compound; space group; theory; formation energy from the elements [eV atom⁻¹]
Ta2Ag; P4/nmm, #129; vdW-DF3-opt2; 0.1